{"formula": "TiN(100) (clean surface)", "case": "reaction [C2H6N]* + Ru(acac)2(CO)2 → [C2H6N]Ru(acac)2(CO)* + CO (Ru(acac)2(CO)2 = bis(acetylacetonato)dicarbonylruthenium) at a full inhibitor layer of bis(dimethylamino)dimethylsilane (bound by SiMe2(NMe2)2 → SiC4H12N* + C2H6N*; 1.1 per nm²), lateral cell area 1.78 nm², under 10 Pa of gas", "xc": "transition-state theory on optB88-vdW//r²SCAN+rVV10", "remark": "not checked against measurements; a structure isn't fully relaxed; from a constrained structure, not a true saddle; the true top may be higher; with estimated vibrations", "activation energy of the reaction from the adsorbed state, from the local Arrhenius slope at 250 °C [eV]": 2.51, "decadic logarithm of the rate coefficient in s⁻¹ for reaction out of the adsorbed state at 250 °C": -11.1, "log10 of the reaction probability per surface collision at 250 °C": -20.3}
{"formula": "amorphous WO3, OH coverage 4.1 nm⁻² (native WOx model)", "case": "reaction C2H5O* + H2 → EtOH + H* at a full inhibitor layer of ethanol (bound by EtOH + OH* → C2H5O* + H2O; 3.4 per nm²), lateral cell area 1.46 nm², under 10 Pa of gas", "xc": "transition-state theory on ωB97M-V//r²SCAN+rVV10", "remark": "r2SCAN+rVV10 missed its lab check on layers' densities and losses; one patch of a glass that a learned potential made", "activation energy of the reaction from the adsorbed state, from the local Arrhenius slope at 250 °C [eV]": 2.15, "decadic logarithm of the rate coefficient in s⁻¹ for reaction out of the adsorbed state at 250 °C": -10.4, "log10(k_−1/s⁻¹) for the reverse step at 250 °C": 3.5, "log10 of the reaction probability per surface collision at 250 °C": -22.8}
{"formula": "dried a-SiO2 with strained, exposed Si sites and 1.4 free OH/nm²", "case": "reaction Ru(EtCp)2 → RuC14H17* + H* (Ru(EtCp)2 = bis(ethylcyclopentadienyl)ruthenium) at a full inhibitor layer of (dimethylamino)trimethylsilane (bound by SiMe3(NMe2) → SiC3H9* + C2H6N*; 0.7 per nm²), lateral cell area 1.45 nm², under 10 Pa of gas", "xc": "transition-state theory on optB88-vdW//r²SCAN+rVV10", "remark": "not checked against measurements; an unconfirmed saddle; one patch of a glass that a learned potential made; the slab has a lower form; with estimated vibrations", "activation energy of the reaction from the adsorbed state, from the local Arrhenius slope at 250 °C [eV]": 2.14, "decadic logarithm of the rate coefficient in s⁻¹ for reaction out of the adsorbed state at 250 °C": -9.6, "log10(k_−1/s⁻¹) for the reverse step at 250 °C": 2.3, "log10 of the site-normalized forward reaction rate in s⁻¹ at 250 °C, treating the reaction as irreversible": -11.8}
{"formula": "clean W(110)", "case": "reaction WF6 → WF5* + F* at a full inhibitor layer of acetylacetone (enol) (bound by Hacac → C5H7O2* + ½ H2; 2.7 per nm²), less one molecule per cell,, lateral cell area 1.48 nm², under 10 Pa of gas", "xc": "transition-state theory on rev-vdW-DF2//r²SCAN+rVV10", "remark": "not checked against measurements; an unconfirmed saddle; with estimated vibrations", "activation energy of the reaction from the adsorbed state, from the local Arrhenius slope at 400 °C [eV]": 0.08, "decadic logarithm of the rate coefficient in s⁻¹ for reaction out of the adsorbed state at 400 °C": 12.7, "log10(k_−1/s⁻¹) for the reverse step at 400 °C": 0.8, "log10 of the reaction probability per surface collision at 400 °C": 0.0}
{"formula": "Si(100)-(2×1), with one H on each dimer atom, carrying the product of Si-H* + MoCp2H2 → Si-MoH2(C5H5)* + CpH", "case": "reaction MoH2(C5H5)* + H2 → MoH3* + CpH, lateral cell area 1.18 nm², under 10 Pa of gas", "xc": "transition-state theory on HSE06-D3(BJ)//r²SCAN+rVV10", "remark": "not checked against measurements; a barrierless path may exist; a higher saddle may lie on the way; the precursor's own reaction is doubtful; the saddle covers only part of the step", "activation energy of the reaction from the adsorbed state, from the local Arrhenius slope at 250 °C [eV]": 1.47, "decadic logarithm of the rate coefficient in s⁻¹ for reaction out of the adsorbed state at 250 °C": -5.8, "log10(k_−1/s⁻¹) for the reverse step at 250 °C": 0.9, "log10 of the site-normalized forward reaction rate in s⁻¹ at 250 °C, treating the reaction as irreversible": -12.0}
{"formula": "clean Ru(0001)", "case": "reaction Hf(MeCp)2Me2 → C14H19Hf* + H* (by C-H scission; Hf(MeCp)2Me2 = dimethylbis(methylcyclopentadienyl)hafnium) at a full inhibitor layer of butanethiol (bound by BuSH → C4H9S* + ½ H2; 5.7 per nm²), less one molecule per cell,, lateral cell area 1.57 nm², under 10 Pa of gas", "xc": "transition-state theory on r²SCAN+rVV10", "remark": "not checked against measurements; with estimated vibrations", "activation energy of the reaction from the adsorbed state, from the local Arrhenius slope at 250 °C [eV]": 1.61, "log10(A / s⁻¹) for the reaction from the adsorbed state at 250 °C": 11.2, "decadic logarithm of the rate coefficient in s⁻¹ for reaction out of the adsorbed state at 250 °C": -4.3, "log10(k_−1/s⁻¹) for the reverse step at 250 °C": 4.9, "log10 of the reaction probability per surface collision at 250 °C": -17.0}
{"formula": "amorphous HfO2 with 6.7 OH per 100 Å² of surface", "case": "reaction [C6H6N]* + HfCpCl3 → Cl* + [C6H6N]Hf(C5H5)Cl2 (HfCpCl3 = trichloro(cyclopentadienyl)hafnium) at a full inhibitor layer of aniline (bound by aniline + OH* → C6H6N* + H2O; 4.2 per nm²), lateral cell area 1.19 nm², under 10 Pa of gas", "xc": "transition-state theory on optB88-vdW//r²SCAN+rVV10", "remark": "not checked against measurements; one patch of a glass that a learned potential made; with estimated vibrations", "activation energy of the reaction from the adsorbed state, from the local Arrhenius slope at 250 °C [eV]": 1.32, "decadic logarithm of the rate coefficient in s⁻¹ for reaction out of the adsorbed state at 250 °C": -1.6, "log10(k_−1/s⁻¹) for the reverse step at 250 °C": -1.2, "Arrhenius activation energy for desorption of the gaseous product at 250 °C [eV]": 0.99, "log10(k_des/s⁻¹) of the gaseous product at 250 °C": 10.6, "log10 of the reaction probability per surface collision at 250 °C": -13.2}
{"formula": "clean Cu(100)", "case": "reaction Ru(tmm)(CO)3 → Ru(tmm)(CO)2* + CO* (Ru(tmm)(CO)3 = tricarbonyl(trimethylenemethane)ruthenium) at a full inhibitor layer of butanethiol (bound by BuSH → C4H9S* + ½ H2; 5.9 per nm²), less one molecule per cell,, lateral cell area 1.01 nm², under 10 Pa of gas", "xc": "transition-state theory on rev-vdW-DF2//r²SCAN+rVV10", "remark": "not checked against measurements; the reference layer relaxed to a lower form; with estimated vibrations", "activation energy of the reaction from the adsorbed state, from the local Arrhenius slope at 250 °C [eV]": 1.75, "decadic logarithm of the rate coefficient in s⁻¹ for reaction out of the adsorbed state at 250 °C": -4.1, "log10 of the site-normalized forward reaction rate in s⁻¹ at 250 °C, treating the reaction as irreversible": -15.4}
{"formula": "0.50 ML O/Mo(110) in the (2×1) phase (3-fold hollow sites)", "case": "reaction Hf(NMe2)4 → C8H23HfN4* + H* (by C-H scission, on the surface's metal atoms; Hf(NMe2)4 = tetrakis(dimethylamido)hafnium) at a full inhibitor layer of butanethiol (bound by BuSH → C4H9S* + ½ H2; 5.0 per nm²), less one molecule per cell,, lateral cell area 1.82 nm², under 10 Pa of gas", "xc": "transition-state theory on optB88-vdW//r²SCAN+rVV10", "remark": "not checked against measurements; an unconfirmed saddle; the inhibitors move aside, over an unknown barrier; the reference layer relaxed to a lower form; with estimated vibrations", "activation energy of the reaction from the adsorbed state, from the local Arrhenius slope at 250 °C [eV]": 1.58, "decadic logarithm of the rate coefficient in s⁻¹ for reaction out of the adsorbed state at 250 °C": -7.4, "log10 of the reaction probability per surface collision at 250 °C": -18.5}
{"formula": "bare cubic TaN(100), distorted", "case": "reaction hexyne → C6H9* + H* (by C-H scission, on the surface's metal atoms; hexyne = 3-hexyne), 1.54 nm² cell, gas at 10 Pa", "xc": "transition-state theory on optB88-vdW//r²SCAN+rVV10", "remark": "r2SCAN+rVV10 missed its lab check on sticking probabilities; a structure isn't fully relaxed; its electronic state is in doubt; the ideal slab's distortion is peculiar to this cell", "activation energy of the reaction from the adsorbed state, from the local Arrhenius slope at 250 °C [eV]": 1.07, "decadic logarithm of the rate coefficient in s⁻¹ for reaction out of the adsorbed state at 250 °C": 1.6, "log10(k_−1/s⁻¹) for the reverse step at 250 °C": -2.5, "log10 of the reaction probability per surface collision at 250 °C": 0.0}
{"formula": "amorphous MoO3 with 4.1 OH per nm² (a model of molybdenum's native oxide), carrying the product of O-H* + Ru(tmm)(CO)3 → O-Ru(CO)3(tmm·H)*", "case": "reaction Ru(CO)3(tmm·H)* + H2 → Ru(CO)2(tmm·H)(H2)* + CO, 1.46 nm² cell, gas at 10 Pa", "xc": "transition-state theory on optB88-vdW//r²SCAN+rVV10", "remark": "not checked against measurements; one patch of a glass that a learned potential made; the ligand could probably leave far faster unaided; with estimated vibrations", "activation energy of the reaction from the adsorbed state, from the local Arrhenius slope at 250 °C [eV]": 1.47, "decadic logarithm of the rate coefficient in s⁻¹ for reaction out of the adsorbed state at 250 °C": -0.7, "log10(k_−1/s⁻¹) for the reverse step at 250 °C": 9.3, "log10 of the reaction probability per surface collision at 250 °C": -12.1}
{"formula": "amorphous Si3N4 with 4.3 NH2 and 4.3 NH per nm²", "case": "reaction [C8H17O3P]H* + Hf(NMe2)4 → [C8H17O3P]Hf(NMe2)3* + HNMe2 (Hf(NMe2)4 = tetrakis(dimethylamido)hafnium) at a full inhibitor layer of octylphosphonic acid (bound by OctPO3H2 + NH2* → PC8H18O3* + NH3; 4.3 per nm²), less one molecule per cell,, 1.16 nm² cell, gas at 10 Pa", "xc": "transition-state theory on rev-vdW-DF2//r²SCAN+rVV10", "remark": "not checked against measurements; from a constrained structure, not a true saddle; its edge-sharing tetrahedra may be unusually reactive; one patch of a glass that a learned potential made; the reference layer relaxed to a lower form; the slab has a lower form; with estimated vibrations", "activation energy of the reaction from the adsorbed state, from the local Arrhenius slope at 250 °C [eV]": 1.32, "decadic logarithm of the rate coefficient in s⁻¹ for reaction out of the adsorbed state at 250 °C": -4.1, "log10(k_−1/s⁻¹) for the reverse step at 250 °C": 5.2, "log10 of the reaction probability per surface collision at 250 °C": -18.5}
{"formula": "amorphous Al2O3 with 7.2 OH per nm²", "case": "reaction [C8H18O3P]* + Mo(CO)6 → [C8H18O3P]Mo(CO)5* + CO at a full inhibitor layer of octylphosphonic acid (bound by OctPO3H2 → OctPO3H2*; 4.5 per nm²), less one molecule per cell,, 1.11 nm² cell, gas at 10 Pa", "xc": "transition-state theory on optB88-vdW//r²SCAN+rVV10", "remark": "not checked against measurements; one patch of a glass that a learned potential made; the reference layer relaxed to a lower form; the slab has a lower form; with estimated vibrations", "activation energy of the reaction from the adsorbed state, from the local Arrhenius slope at 250 °C [eV]": 1.82, "decadic logarithm of the rate coefficient in s⁻¹ for reaction out of the adsorbed state at 250 °C": -5.3, "log10(k_−1/s⁻¹) for the reverse step at 250 °C": 11.5, "log10 of the reaction probability per surface collision at 250 °C": -14.7}